Calculated properties

According to LAK on r2SCAN geometries, an O atom (bonded to 3 Ga at 1.84 to 1.94 Å) in gallium zinc oxide (amorphous, 5 Ga per 1 Zn) (defect-free, melt-quenched sample 5) (remark: such values missed their lab check; a learned potential made the glass) has a C_Q (e²qQ/h) of ¹⁷O of 5.08 MHz.
According to G0W0 from r2SCAN + r2SCAN+rVV10 relaxation energies, a C substitutional on Cd in cubic ordered Mg₀.₇₅Cd₀.₂₅Te [P4̄3m, #215] (ordered alloy) (remark: spin-orbit coupling matters here, and is left out; a charge may not be stable; the host's gap may be too narrow; not converged with the cell's size; not checked against measurements) has an E(-/0) - E_VBM of 2.71 eV and an E(2-/-) - E_VBM of 2.73 eV.
At the PBEsol (partly with r2SCAN force constants) + T-matrix and Boltzmann transport level, Sn on Te's site in ZnTe [F-43m] (charge -2, no free-carrier scattering, 1e20 defects/cm³) (remark: the same calculation in r2SCAN missed its lab check on dopants that give free carriers; the defect's scattering is probably a little low; the change in the bonds probably reaches beyond the atoms calculated) shows a 300 K lattice thermal conductivity with phonon MFPs boundary-limited to 20 nm of 2.30 W/mK, a 300 K lattice thermal conductivity with phonon MFPs boundary-limited to 100 nm of 4.64 W/mK and a 300 K lattice thermal conductivity with phonon MFPs boundary-limited to 1000 nm of 9.56 W/mK.
According to r²SCAN, a Ga atom (bonded to 4 O; 3.98 Å from the defect) at an O vacancy (charge +2; the missing O was bonded to 1 In and 3 Zn; nearest metals Zn at 1.8 Å, Zn at 2.0 Å, Zn at 2.2 Å, In at 2.4 Å and Ga at 3.5 Å) in amorphous In-Ga-Zn oxide (In:Ga:Zn = 1:1:4) (remark: not checked against measurements; a learned potential made the glass; without the cell's charged background, about 0.2 eV higher per unit of positive charge; with the core hole its sign may differ) has a ΔEB(Ga 1s, initial state) with respect to the pristine-film Ga average of -0.25 eV and a Ga 1s binding energy shift without final-state effects, relative to the same atom in the absence of the defect of 0.02 eV.
According to rev-vdW-DF2 on r2SCAN+rVV10 geometries, one Ar atom in InGaZnO₄ with an amorphous structure (guest in the most stable position of one cell, its centre 2.29 Å from the nearest atom of the empty glass, nearest guest–host pair Ar–Zn at 2.83 Å) (remark: not checked against measurements; a learned potential made the glass; bonds of the glass change) has a solution energy E_sol (gas-phase reference, negative = bound) of 0.60 eV.
According to HSE06 ΔSCF on r2SCAN geometries, an O atom (neighbours Ga at 1.83 Å (which has 4 O), Zn at 1.94 Å (4 O), Zn at 1.99 Å (4 O)) in gallium zinc oxide (amorphous, 1 Ga per 1 Zn) (defect-free, melt-quenched sample 7) (remark: not checked against measurements; a learned potential made the glass) has an O 1s core-level binding energy shift relative to the O average in the defect-free film of -0.32 eV.
At the PBEsol on HSE06 geometries level, a Re substitutional on Mg in rock-salt magnesium oxide (charge +3, spin 1, about D4h symmetry, nucleus: Re with 6 O at 1.95 to 2.02 Å, part of the defect and with the most spin) shows a spin density integrated over the atom's Voronoi cell of 1.345 electrons.
At the harmonic transition-state theory on r2SCAN+rVV10//rev-vdW-DF2 level, the MoSi₂(112) surface reaction MoOCl₄* → MoOCl₃* + Cl* (tetragonal structure, Si-terminated slab, 6.5 at./nm² of preadsorbed Cl) (A = 1.24 nm²) (remark: the same calculation in rev-vdW-DF2 missed its lab check on clean surfaces' barriers; the surface itself rearranges; the layer rearranges into a higher form than its reference, and a lower one may exist; an adsorbed state may be short-lived; the saddle has no imaginary mode on a rigid slab; may include a further rebuilding of the surface; may be too fast, as any rise to the separated fragments isn't counted) shows a log10(k1/s⁻¹), forward step, T = 200 °C of 3.4, a log10(k1/s⁻¹), forward step, T = 300 °C of 4.6 and a log10(k1/s⁻¹), forward step, T = 400 °C of 5.4.
According to HSE06 at r2SCAN's lattice, a P interstitial in cubic indium phosphide [F4̄3m, #216] (Cs geometry, charge q = +1) has a mean separation of the defect's phosphorus atom from 2 neighbouring phosphorus atoms in a cell of 64 lattice sites sampled at one k-point of 2.228 Å.
According to r2SCAN on HSE06 geometries, Al on B's site next to O on N's site in h-BN [P63/mmc] (at the measured lattice, charge 0, spin 1/2, about Cs symmetry, nucleus: B with 3 N at 1.44 to 1.45 Å, 2.56 Å from the atom with the most spin, mean of 2 alike) has a CQ(¹¹B) of 3.67 MHz and a spin density integrated over the atom's Voronoi cell of 0.021 electrons.
At the PBE0-D3(BJ)//ωB97X-D3(BJ) level, gaseous Ni(dmae)2 (name: bis(2-dimethylaminoethoxo)nickel) (remark: not checked against measurements) shows a vertical ionisation energy (VIE) of 6.36 eV, an AIE of 6.14 eV, an EA_ad of 0.12 eV and an E(neutral) − E(anion) at the anion's equilibrium geometry of 0.44 eV.
According to r2SCAN on HSE06 geometries, Ta on Zr's site next to a vacancy of O in monoclinic ZrO2 [P21/c] (charge 0, spin 1/2, on the O site with 4 Zr at a mean 2.21 Å, about C1 symmetry, nucleus: Ta with 6 O at 2.03 to 2.22 Å, part of the defect and with the most spin) (remark: transition-metal guests' couplings missed their lab check; the orbital term is left out, and may be large; the isotropic part lacks core polarization; in a test radical the isotropic part was over 25% off the all-electron value) has a tantalum-181 axial hyperfine constant (A∥ − a)/2 of -42.6 MHz.
At the r2SCAN on r2SCAN+rVV10 geometries level, a surface As atom (bonded to 3 Ga, and to C of the adsorbate; 0.5 Å below the adsorbate-free surface's top heavy atom) beside intact adsorbed hexafluorobutadiene on clean GaAs(110) slab (surface coverage 0.74 nm⁻²) shows a ground-state Bader charge of As of -0.23 e and a Bader atomic charge q(As) in the core-hole final state, hole charge counted of -0.33 e.
At the HSE06 level, an added F atom (bonded to 1 Ga at 1.93 Å and 1 Zn at 2.11 Å with an angle of 117°; 2.6 Å into the amorphous InGaZnO4 from the interface) at Sn on Ga's site with added F (charge 0; 2.8 Å into the amorphous InGaZnO4 from the interface) in a stack of a-Al₂O₃ on a-InGaZnO₄ (remark: one small model of the interface; includes a wider rearrangement of the stack) shows an IAO atomic charge of fluorine in the electronic ground state of -0.59 e.
At the r2SCAN+rVV10 level, the reaction O-H* + SiH2(NHtBu)2 → O-SiH2(NHtBu)* + tBuNH2 (first ligand exchange) on hydroxylated monoclinic HfO2(-111), with 2.3 terminal OH and 2.3 bridging OH per nm² (1.31 nm² cell) (remark: this method missed its lab check on barriers; a more strongly bound state lies off this path; the gas binds more strongly elsewhere, from where a barrier would be higher; the path ends above the lowest product, and the step's own rise may be far lower; the saddle may be that of another motion) shows an overall barrier Eb (biggest climb from any state to a downstream state, up to and including desorption) of 0.92 eV.
According to DD-PBE0 on HSE06 geometries, C on O's site next to a vacancy of O in beta-Ga2O3 [C2/m] (charge -1, spin 1/2, on the O site with 3 Ga at a mean 1.91 Å and the O site with 4 Ga at a mean 2.01 Å, about Cs symmetry, nucleus: O with 3 Ga at 1.83 to 1.95 Å, 3.53 Å from the atom with the most spin, mean of 2 alike) (remark: this charge is never the stable one) has a ¹⁷O A_iso of -8.28 MHz, a uniaxial hyperfine constant b of the oxygen-17 nucleus (A∥ = a + 2b) of -1.44 MHz, an oxygen-17 quadrupole coupling constant (QCC) of 5.94 MHz and a spin density integrated over the atom's Voronoi cell of 0.012 electrons.
According to HISS + one-dimensional multiphonon theory with HSE06 coupling, Fe on Ga's site next to a vacancy of N in wurtzite GaN [P63mc] (net spin 5 μB at charge +3 and 4 μB at charge +2, in a metastable form at charge +2) (remark: other routes probably dominate; the repulsion is overstated; such values missed their lab check badly, and real capture can be far faster) has a direct multiphonon-emission cross section for valence-band hole capture at 300 K, q = +2 of 2.7e-21 cm².
At the HISS level, an oxygen divacancy (V_O–V_O) in ordered Hf₀.₅Zr₀.₅O₂ [Pc, #7] (first O site with 2 Hf and 1 Zr neighbours (average 2.11 Å), second O site with 2 Hf and 2 Zr neighbours (average 2.19 Å), total moment 1 μB in the +3 charge state and 0 μB in the +2 state, +3 state in a metastable structure) (remark: one charge is never the lowest (negative U); the pair isn't bound at some charges; such barriers missed their lab check, and real ones can be far lower) shows a Marcus barrier height for electron trapping at the defect with charge +3 of 0.37 eV.
According to r2SCAN on HSE06 geometries, the N–N complex (N_O–N_O) in orthorhombic disilicon dinitride oxide (Si₂N₂O) [Cmc2₁, #36] (charge -1, spin 1/2, about Cs symmetry, nucleus: N with 3 Si at 1.72 to 1.73 Å, 2.65 Å from the atom with the most spin, mean of 2 alike) (remark: this charge is never the stable one; in a test radical the isotropic part was over 25% off the all-electron value) has a ¹⁴N Fermi contact hyperfine constant of 9.62 MHz and a ¹⁴N anisotropic hyperfine constant b (A∥ = a + 2b) of 3.27 MHz.
At the HSE06 ΔSCF level, a Ge atom (bonded to 4 O at 1.75 to 1.78 Å; 4.8 Å into the amorphous GeO2 from the interface) in a stack of GeO2 on Ge(001) (remark: atoms' shifts narrowly missed their lab check; one small model of the interface; a final state kept from drawing electrons into an empty level; includes this model's interface dipole) shows a Ge 2p BE shift (reference: mean Ge⁰ peak position inside the Ge layer) of 2.57 eV.
According to ωB97X-D3(BJ), the reactant complex of the gas-phase protolysis Ta((CH3)3CN)(N(CH3)2)3 + HCOOH → Ta((CH3)3CN)(N(CH3)2)2(HCOO) + HN(CH3)2 (total electron spin 0) has an entropy minus the summed entropies of the isolated reactants, all at 1 bar and 298 K of -158.4 J/(mol K) and a Hirshfeld partial charge summed over the first reactant's atoms of 0.13 e.
At the HSE06 ΔSCF level, an O atom (bonded to 1 Si at 1.63 Å and 2 Zr at 2.12 to 2.19 Å; 5.0 Å from the defect's centre; 0.1 Å into the amorphous ZrO2 from the interface) at an O vacancy (charge 0; 2.8 Å into the amorphous ZrO2 from the interface) in a stack of a-ZrO₂ on a-SiO₂ (remark: atoms' shifts narrowly missed their lab check; one small model of the interface; includes a wider rearrangement of the stack; atoms move off their sites) shows an O 1s CLS vs. mean BE inside defect-free a-ZrO₂ of 0.70 eV.
At the harmonic transition-state theory on RPBE//rev-vdW-DF2 level, the reaction Co(iPr-dad)2* → Co(CH3CH(CH3)NCHCNCH(CH3)CH3)(iPr-dad)* + H* on Co/Si-terminated CoSi2(110) (iPr-dad: 1,4-diisopropyl-1,4-diazabutadiene) shows a log10 of the backward rate constant in site⁻¹ s⁻¹ at 300 °C and unit coverages of -1.9 and a base-10 logarithm of the reactive sticking coefficient at 300 °C of -22.0.
According to r2SCAN+rVV10, the band of the rock of CH3 bonded to Si (the highest in wavenumber of 3 such; 3 modes per cell) at the reacting site after the step O-H* + SiMe3(NMe2) → O-SiMe3* + HNMe2 on hydroxylated α-Al2O3(1-102), with 4.1 terminal OH and 4.1 bridging OH per nm² (1.2 nm² cell) (remark: such values missed their lab check in r2SCAN+rVV10; the product may have lower forms) has an intensity-weighted average harmonic wavenumber of 853 cm^-1 and a harmonic wavenumber with deuterium substituted for hydrogen of 732 cm^-1.